Computed values

[r²SCAN] amorphous InGaZnO4 (cooled at 3 K/ps), O atom (bonded to 1 In, 1 Ga and 2 Zn; 3.23 Å from the defect) at interstitial H (charge -1; as H on metal; nearest metals Zn at 1.8 Å, In at 2.0 Å, In at 2.4 Å, Ga at 2.7 Å and Ga at 2.7 Å) (remark: such values missed their lab check; a learned potential made the glass; usually not the lowest form at this charge): NQCC C_Q for ¹⁷O = 3.49 MHz, quadrupole asymmetry parameter η = 0.53